## a-In-Ga-O (cation ratio In:Ga = 1:1), O atom (bonded to 2 In and 1 Ga at 1.84 to 2.24 Å), defect-free, quenched sample 8
r2SCAN meta-GGA results
remark: such values missed their lab check; a learned potential made the glass; the sign means little, as η is near 1
quadrupole coupling C_Q of ¹⁷O: 4.63 MHz
field-gradient asymmetry η: 0.91

## amorphous In-Ga-Zn-O (In:Ga:Zn = 1:4:1), O atom (bonded to 3 Ga and 1 Zn; 2.79 Å from the defect) at an O vacancy holding one H (charge +1; as H on metal; the missing O was bonded to 1 In, 1 Ga and 1 Zn; nearest metals Ga at 2.1 Å, Zn at 2.1 Å, In at 2.7 Å, Ga at 2.7 Å and Zn at 3.1 Å)
HSE06 on r2SCAN geometries results
remark: such values missed their lab check; a learned potential made the glass; the sign means little, as η is near 1
quadrupole coupling C_Q of ¹⁷O: 2.02 MHz

## amorphous In-Ga oxide (In:Ga = 2:1), O atom (bonded to 2 In and 1 Ga; 3.64 Å from the defect) at interstitial H (charge +1; as a hydroxyl; nearest metals In at 2.5 Å, Ga at 2.6 Å, In at 2.6 Å, Ga at 2.8 Å and In at 2.8 Å)
r2SCAN meta-GGA results
remark: such values missed their lab check; a learned potential made the glass
quadrupole coupling C_Q of ¹⁷O: 5.23 MHz
field-gradient asymmetry η: 0.79

## amorphous In-Ga-Zn-O (In:Ga:Zn = 2:1:3), O atom (bonded to 2 In and 2 Zn at 1.96 to 2.37 Å), defect-free, quenched sample 3
r2SCAN meta-GGA results
remark: such values missed their lab check; a learned potential made the glass
quadrupole coupling C_Q of ¹⁷O: 2.50 MHz
field-gradient asymmetry η: 0.40